Simulation summary

## CsCl-type CoFe(110) surface, 9.9 Å film
DFT-PBEsol results
remark: doubtful
spin polarisation near the Fermi level: -55.62 %